1. wurtzite AlN, Mg–O complex (MgAl–ON), charge +1, spin 1/2, about Cs symmetry, nucleus: Mg with 3 N at 1.98 to 2.21 Å and 1 O at 2.02 Å, part of the defect, 2.21 Å from the atom with the most spin: HSE06 hybrid DFT (remark: the isotropic part lacks core polarization) ²⁵Mg HFC principal component A$_{ii}$ (smallest in magnitude) 6.32 MHz, principal value of A(²⁵Mg) with the second-largest magnitude 12.4 MHz, largest-magnitude principal value of the ²⁵Mg hyperfine tensor 12.5 MHz
2. rock-salt MgO, Pd replacing Mg (PdMg), charge -1, spin 1/2, about D4h symmetry, nucleus: Mg with 6 O at 2.09 to 2.13 Å, 2.95 Å from the atom with the most spin, mean of 4 alike: HSE06 hybrid DFT (remark: the isotropic part lacks core polarization) ²⁵Mg HFC principal component A$_{ii}$ (smallest in magnitude) 0.24 MHz, principal value of A(²⁵Mg) with the second-largest magnitude 0.62 MHz, largest-magnitude principal value of the ²⁵Mg hyperfine tensor 0.70 MHz